{"formula": "GaF3(01-12) with one added GaF3 unit", "case": "reaction Ga(C2H5)2* + F* → GaF(C2H5)2(g) at the added Ga atom (originally bonded to 6 F), 2.01 nm² cell", "xc": "ωB97M-V//r2SCAN+rVV10", "remark": "not checked against measurements", "desorption energy of the etch product [eV]": 2.76}
{"formula": "single Hf atom adsorbed on clean RuAl(110)", "xc": "RPBE", "remark": "the same calculation in r2SCAN+rVV10 missed its lab check on barriers", "hopping diffusion barrier in the easiest direction [eV]": 1.280}
{"formula": "SiH3* on Si-precovered Ru(10-15), 5.9 Si nm⁻²", "case": "A = 1.35 nm²", "xc": "rev-vdW-DF2", "shortest bond from adsorbate Si to surface Ru [Å]": 2.31, "shortest bond from adsorbate H to surface Ru [Å]": 1.70, "longest Si-H bond length within the adsorbate [Å]": 1.80}
{"formula": "AlN(0001) with 75% F coverage relative to the top-layer Al sites", "case": "F atom (bonded to 2 Al of the surface) of reacted CF2 (split into C (on Al and N) and 2 × F (on Al)), 1.00 nm⁻² coverage", "xc": "HSE06 ΔSCF on r2SCAN+rVV10 geometries", "remark": "its lab check passed, but had no case like this; the slab has an unscreened polarization field; the slab's own field lowers the top's lines by roughly 0.55 eV against the substrate's; other products may be lower", "core-level F 1s binding energy (from the vacuum level of the adsorbate-free surface, calibrated to one measured line) [eV]": 693.91}
{"formula": "amorphous InGaZnO4 (cooled at 3 K/ps)", "case": "O atom (bonded to 3 In and 1 Zn; 3.89 Å from the defect) at an O vacancy with one H 2.2 Å away (charge -1; as H on metal; the missing O was bonded to 2 Ga and 1 Zn; the metals nearest to the vacant site are Ga at 1.6 Å, Ga at 1.6 Å, Zn at 2.1 Å, Ga at 3.2 Å and Zn at 3.4 Å)", "xc": "r2SCAN", "remark": "not checked against measurements; a learned potential made the glass; metals trap two of the electrons, and in HSE06 such forms are almost never as stable as charge +1; without the cell's charged background, about 0.2 eV higher per unit of positive charge; with the core hole its sign may differ", "initial-state O 1s binding-energy shift (relative to its element's mean in the defect-free film) [eV]": 0.29, "initial-state O 1s binding-energy shift (relative to the same atom without the defect) [eV]": -0.15}
{"formula": "sp²-bonded amorphous phase of BN", "case": "reaction B-N + HCl → B-Cl + H-N of one molecule with one B-N bond, for one 1.44 Å B–N bond chosen for its low-energy transition state, attacked B coordinated by 3 N, leaving N by 3 B, B–N–B angles 106° and 112° to that bond", "xc": "PBE0-D3(BJ) on r2SCAN+rVV10 geometries", "remark": "the glass is a bond-switching model; the highest of 2 saddles", "calculated gap of the cell at Γ (at the transition state) [eV]": 4.01}
{"formula": "an O vacancy with added N near the interface of amorphous ZrO2 on amorphous SiO2", "case": "1.2 Å into the amorphous ZrO2 from interface 1", "xc": "TASK", "remark": "one site in one model; a metastable level in HSE06; the same calculation in HSE06 missed its lab check", "transition level above valence band of amorphous ZrO2 (0/-1) [eV]": 1.24}
{"formula": "dititanium nitride", "sg": "P4_2/mnm, No. 136", "case": "Zn hopping between interstitial positions", "xc": "optB86b-vdW on r2SCAN geometries", "remark": "not checked against measurements", "migration barrier (along [001]) [eV]": 0.10, "migration barrier (in all three dimensions) [eV]": 2.65, "solution energy at the highest saddle (against bulk Zn) [eV]": 3.79}
{"formula": "clean m-HfO2(-111)", "case": "surface O atom (bonded to 3 Hf, and to Zr of the adsorbate; 0.4 Å below the adsorbate-free surface's top heavy atom) beside intact adsorbed ZrCp(NMe2)3, 0.76 nm⁻² coverage", "xc": "PBEsol ΔSCF on r2SCAN+rVV10 geometries", "remark": "its lab check passed, but had no case like this", "core-level O 1s binding energy (from the vacuum level of the adsorbate-free surface, calibrated to one measured line) [eV]": 535.35, "core-level O 1s binding-energy shift (relative to the substrate's own line) [eV]": -0.30}
{"formula": "Y-substituted GaAs (F-43m, 3.12% Y occupancy on the Ga site, 6.9×10²⁰ cm⁻³)", "case": "neutral dopants in a periodic supercell, undoped r2SCAN lattice parameters, without SOC", "xc": "r2SCAN", "remark": "not checked against measurements", "shift of the valence band edge on doping (aligned at the host's cores) [eV]": -0.057, "spectral weight kept by the valence band edge [%]": 97, "share of the valence band edge on Y [%]": 3.5, "shift of the conduction band edge on doping (aligned at the host's cores) [eV]": 0.027, "spectral weight kept by the conduction band edge [%]": 90, "share of the conduction band edge on Y [%]": 0.1}
{"formula": "fluorinated ZnO(10-10) surface of wurtzite, 11.9 F per nm²", "case": "N atom (bonded to 2 C, and to Zn of the surface) of intact adsorbed pyridine, 0.75 nm⁻² coverage", "xc": "HSE06 ΔSCF on r2SCAN+rVV10 geometries", "remark": "not checked against measurements; the surface is metastable, as it has a lower form; a bond of the surface opens", "core-level N 1s binding-energy shift (relative to N bonded to 2 C in gaseous pyridine) [eV]": 2.05}
{"formula": "non-crystalline In-Ga oxide of metal composition In:Ga = 2:1", "case": "O atom (bonded to 1 In and 2 Ga at 1.90 to 2.18 Å), defect-free quenched configuration #8", "xc": "r2SCAN with semicore states", "remark": "such values missed their lab check; a learned potential made the glass", "quadrupole coupling C_Q of ¹⁷O [MHz]": -3.85}
{"formula": "lone Mo adatom at a square-microfaceted A step on Re(0001)", "xc": "r2SCAN+rVV10", "remark": "this method missed its lab check on barriers", "hopping barrier on the upper terrace [eV]": 0.474, "hopping barrier along the step's foot [eV]": 0.730, "barrier for descending the step by a hop, from its upper edge [eV]": 1.127, "Ehrlich-Schwoebel barrier by a hop (descent saddle less terrace saddle) [eV]": 0.820, "barrier for descending the step by exchange, from its upper edge [eV]": 0.684, "Ehrlich-Schwoebel barrier by exchange (descent saddle less terrace saddle) [eV]": 0.377}
{"formula": "cubic diamond (carbon)", "case": "Pt on a lattice site, charge +1, spin 1/2, about C3v symmetry, nucleus: C with 3 C at 1.49 to 1.52 Å and 1 Pt at 1.86 Å, 3.12 Å from the atom with the most spin, mean of 3 alike", "xc": "r2SCAN on HSE06 geometries", "remark": "in a test radical the isotropic part was over 25% off the all-electron value", "isotropic ¹³C hyperfine coupling a [MHz]": 4.36, "axial ¹³C hyperfine coupling b (A∥ = a + 2b) [MHz]": 4.34}
{"formula": "non-crystalline Ga-Zn oxide of metal composition Ga:Zn = 5:1", "case": "O atom (neighbours Ga at 1.86 Å (which has 4 O), Ga at 1.90 Å (5 O), Ga at 1.99 Å (5 O)), defect-free, melt-quenched sample 5, broadened by 1 eV, energy scale aligned to the experimental peak of ZnO", "xc": "r2SCAN with a full core hole", "remark": "such values missed their lab check; a learned potential made the glass", "onset of the O K-edge absorption (where the cross-section reaches 0.25 Mb) [eV]": 533.02, "centroid of the O K-edge absorption (over 528 to 548 eV) [eV]": 538.72, "peak energy of the O K-edge absorption (1st of 5 peaks) [eV]": 534.5, "peak energy of the O K-edge absorption (2nd of 5 peaks) [eV]": 536.5, "peak energy of the O K-edge absorption (3rd of 5 peaks) [eV]": 540.2, "peak energy of the O K-edge absorption (4th of 5 peaks) [eV]": 542.8}
{"formula": "dissociation of adsorbed CH2NC into adsorbed CH2 and CN on Al/Cu-terminated η2-CuAl(001) (axis setting b < c < a)", "xc": "RPBE//rev-vdW-DF2", "activation barrier from the adsorbed reactant [eV]": 1.05}